DFT results

aqueous [TiOCl3(OH)]²⁻, distorted square pyramidal, singlet / B3LYP-D4/C-PCM with no outer waters / largest harmonic wavenumber 3797 cm^-1
ZrGeSb in P4/nmm, r2SCAN structure / HSE06 hybrid DFT / ρ₀λ product along a (constant mean free path approximation) 13.7 ×10⁻¹⁶ Ω m² / ρ₀λ product along c (constant mean free path approximation) 63.7 ×10⁻¹⁶ Ω m² / resistivity-mean free path product ρλ in the constant-λ approximation (from the orientationally averaged conductivity) 18.5 ×10⁻¹⁶ Ω m²
pseudomorphic Os/WC(0001) with a clean, W-terminated substrate, 2-ML overlayer / r2SCAN+rVV10 / electronic work function (EWF) 5.02 eV / minimum interatomic distance between the first monolayer and substrate W 2.76 Å / mean Bader charge per first-layer atom -0.23 e / abs(μ$_{spin}$) per atom (Hirshfeld, top layer) 0.00 Bohr magnetons / top-layer d-band center, ε$_{d}$ − E$_{F}$ -1.53 eV
atomic chlorine adsorbed on the Si-terminated (111) surface of CoSi$_{2}$ with 6.3 preadsorbed CH$_{2}$CHCH$_{2}$ per nm², surface cell area 1.12 nm² / RPBE//rev-vdW-DF2 (remark: the same calculation in rev-vdW-DF2 missed its lab check on clean surfaces; the surface itself rearranges; the layer rearranges into a higher form than its reference, and a lower one may exist; the search may have missed a lower arrangement of the layer) / E$_{ads}$ (negative if bound) -2.86 eV / ΔE$_{ads}$ relative to the clean surface (positive = weaker adsorption) -0.12 eV
silicon, C$_{\mathrm{Si}}$-Au$_{\mathrm{Si}}$ associate, charge -1, spin 1, about C3v symmetry, nucleus: Si with 4 Si at 2.35 to 2.38 Å, 5.51 Å from the atom with the most spin, mean of 3 alike / DD-PBE0 on HSE06 geometries / spin-up minus spin-down electron count in the atom's Voronoi cell 0.007 electrons
bare MgO(100) surface, N atom (bonded to 3 H, and to Mg of the surface) of intact adsorbed NH3, surface coverage 0.71 nm⁻² / r2SCAN ΔSCF on r2SCAN+rVV10 geometries (remark: not checked against measurements) / N 1s binding energy shift relative to N bonded to 3 H in gas-phase NH$_{3}$ -0.21 eV / ΔBE_initial(N 1s) vs. N bonded to 3 H in NH$_{3}$(g) 1.08 eV / final-state relaxation contribution to the N 1s chemical shift from nitrogen bonded to 3 hydrogen atoms in the free NH$_{3}$ molecule -1.29 eV
amorphous HfO$_{2}$ with 6.7 OH per 100 Å² of surface, reaction [C2H5S]* + HfCl4 → Cl* + [C2H5S]HfCl3 at a full inhibitor layer of ethanethiol (bound by EtSH + OH* → C2H5S* + H2O; 3.3 per nm²), less one molecule per cell,, 1.19 nm² supercell, gas pressure 10 Pa / transition-state theory on ωB97M-V//r2SCAN+rVV10 (remark: not checked against measurements; from a constrained structure, not a true saddle; in the adsorbed product the ligand only bridges to the surface; one patch of a glass that a learned potential made; the true top may be higher; with estimated vibrations) / log₁₀ of the net reaction rate per surface site (s⁻¹) at 150 °C, side reactions ignored -7.9 / log₁₀ of the net reaction rate per surface site (s⁻¹) at 250 °C, side reactions ignored -3.1 / log₁₀ of the net reaction rate per surface site (s⁻¹) at 350 °C, side reactions ignored 0.6
the gas-phase dissociative ionization e⁻ + SiMe2(nBu) → SiMe2⁺ + nBu + 2 e⁻ / ωB97M-V//ωB97X-D3(BJ) (remark: not checked against measurements) / thermochemical threshold at 0 K 10.17 eV
gaseous SiF(NMe2)3 / PBE0-D3(BJ) / magnitude of the dipole moment 1.85 D / HOMO level -6.40 eV / calculated HOMO–LUMO gap 6.12 eV / zero-point vibrational energy (ZPVE) 661.3 kJ/mol / S° at T = 298 K 517 J/(mol K) / strongest infrared absorption peak, harmonic wavenumber 2982 cm^-1
CCHCH(C)O* dissociation into CCHCHO* and C* on Ir(111) / optB88-vdW//rev-vdW-DF2 (remark: not checked against measurements) / ΔE of reaction with adsorbates at infinite separation -0.86 eV
hexagonal SiC (4H, P6₃mc) with 1.3×10²¹ Ga atoms/cm³ occupying 2.78% of the C positions, neutral dopant in a periodic supercell, hexagonal site with 4 Si neighbors, undoped r2SCAN lattice parameters, 3m site symmetry, without SOC / r2SCAN meta-GGA (remark: not checked against measurements; another form is close in energy, and other methods may prefer it) / band velocity relative to the undoped band's (corrected for the array's band folding, valence band, at the level that one hole per dopant would reach) 0.92 / unfolded valence-band spectral weight retained at the filling level for one hole per dopant atom 73 % / share of the band on Ga (valence band, at the level that one hole per dopant would reach) 0.7 % / share of the band on the replaced atom before doping (valence band, at the level that one hole per dopant would reach) 2.1 %
the gas-phase dissociative electron attachment e⁻ + TiCl3(OtBu) → TiCl3⁻ + OtBu / r2SCAN-D4//ωB97X-D3(BJ) (remark: not checked against measurements) / thermochemical threshold at 0 K 2.53 eV
the gas-phase dissociative electron attachment e⁻ + SnCl(OH) → Sn(OH)⁻ + Cl / ωB97M-V//ωB97X-D3(BJ) (remark: not checked against measurements) / thermochemical threshold at 0 K 3.36 eV
Σ17(410)[001] STGB in diamond-cubic Ge / HSE06 hybrid DFT (remark: not checked against measurements) / separation energy 1.64 J m-2
Mo(HCl)(NH)Cl$_{4}$ on β-Mo$_{2}$N(001) with both Mo and N atoms in the terminating layer / rev-vdW-DF2 / net charge of the adsorbed species by Bader analysis -1.65 e / Δφ on adsorption at 1.08 nm² per adsorbate 0.95 eV / highest unscaled harmonic adsorbate frequency ω$_{max}$ 3163 cm^-1
surface reaction RuF(ads) → Ru(ads) + F(ads) on Al-terminated RuAl(100) / r2SCAN+rVV10//rev-vdW-DF2 (remark: the same calculation in rev-vdW-DF2 missed its lab check; an earlier saddle may be higher) / activation barrier relative to the adsorbed reactant 0.05 eV
hydrogenated amorphous carbon (a-C:H) with 36% H (modelled as C96H54), one HCl molecule, at one cell's lowest site, centred 2.78 Å from the nearest atom of the undisturbed glass, closest contact H to C 2.22 Å, at rest / r2SCAN+rVV10 (remark: the glass is a bond-switching model; for the intact gas, which may also react with the glass) / harmonic vibrational frequency of the guest's highest mode with the glass atoms frozen 2530 cm^-1 / ω$_{harm}$ of the guest (2nd highest mode, fixed host) 430 cm^-1 / rigid-host harmonic frequency ω of guest mode 3 (in descending order of frequency) 400 cm^-1 / 4th highest harmonic vibrational wavenumber of the guest in the rigid glass 90 cm^-1 / 5th highest harmonic vibrational wavenumber of the guest in the rigid glass 70 cm^-1 / 6th highest harmonic vibrational wavenumber of the guest in the rigid glass 50 cm^-1
tungstenite (tungsten disulfide) in P6$_{3}$/mmc, #194, Ti$_{\mathrm{W}}$ / DD-RSH-CAM (remark: this method missed its lab check on levels) / ZPL position for hole capture by a center of charge -2 0.84 eV / lattice relaxation energy for hole capture by the -2 charge state 0.02 eV / emission peak energy for radiative hole capture in charge state -2 0.82 eV / emission FWHM at room temperature for hole capture in charge state -2 0.08 eV
free pair of neutral tin and hafnium atoms, projectile: Sn, target: Hf at rest, energy: lab frame, scattering: classical, potential: repulsive part, state: lowest found / scalar-relativistic r2SCAN (remark: not checked against measurements) / nuclear stopping cross section at 167 eV 442 eV Å² / nuclear stopping cross section at 500 eV 849 eV Å² / nuclear stopping cross section at 1665 eV 1620 eV Å² / nuclear stopping cross section at 4995 eV 2740 eV Å²
amorphous SiO$_{2}$ with 4.1 OH per 100 Å² of surface, BCl3 adsorbed, 1.45 nm² supercell / HSE06-D3(BJ)//r2SCAN+rVV10 (remark: not checked against measurements; one patch of a glass that a learned potential made; the slab has a lower form) / energy of molecular adsorption, with negative values meaning bound -0.87 eV
wurtzite GaN with 8.33% Zn and 8.33% Ti on the cation sublattice, (0001)-oriented film at -2% biaxial strain, single Ga$_{40}$Zn$_{4}$Ti$_{4}$N$_{48}$ special quasirandom structure / r2SCAN+rVV10 / density (ρ) 6.090 g/cm3 / effective polar optical phonon frequency in the plane normal to c 568 cm^-1 / effective frequency of polar phonons polarised along c 529 cm^-1
protolytic elimination of HF from MoOF$_{4}$ + HCl to form MoOClF$_{3}$ in the gas phase / PW6B95-D3(BJ)//ωB97X-D3(BJ) (remark: the same calculation in ωB97M-V missed its lab check on transition metals' reaction enthalpies) / 298 K reaction enthalpy 15.4 kJ/mol
decomposition of adsorbed CH$_{3}$NH$_{2}$ to adsorbed CH$_{3}$ and adsorbed NH$_{2}$ on Al/Rh-terminated RhAl(110) / harmonic transition-state theory on optB88-vdW//rev-vdW-DF2 (remark: the same calculation in rev-vdW-DF2 missed its lab check on barriers) / log10 of the forward rate constant in s⁻¹ at 200 °C -7.1 / log10 of the forward rate constant in s⁻¹ at 300 °C -3.6 / log10 of the forward rate constant in s⁻¹ at 400 °C -1.2 / log10 k$_{b}$ (s⁻¹ per site, unit coverages) at 300 °C -3.3 / log10 of the reaction probability per incident gas molecule at 300 °C -11.1
gas-phase oxidative addition CoCp(CO) + SiH4 → CoH(SiH3)Cp(CO) / collision-limit rate theory on PW6B95-D3(BJ)//ωB97X-D3(BJ) (remark: the same calculation in ωB97M-V missed its lab check on rates; no saddle was found, and the real rate may be far lower; needs a change of spin, so may be far slower; may be far slower at low pressure) / decadic logarithm of an upper limit on the high-pressure rate constant k$_{∞}$ (cm³ molecule⁻¹ s⁻¹) on the singlet potential energy surface at 100 °C -9.4 / decadic logarithm of an upper limit on the high-pressure rate constant k$_{∞}$ (cm³ molecule⁻¹ s⁻¹) on the singlet potential energy surface at 200 °C -9.4 / decadic logarithm of an upper limit on the high-pressure rate constant k$_{∞}$ (cm³ molecule⁻¹ s⁻¹) on the singlet potential energy surface at 300 °C -9.7 / decadic logarithm of an upper limit on the high-pressure rate constant k$_{∞}$ (cm³ molecule⁻¹ s⁻¹) on the singlet potential energy surface at 400 °C -10.1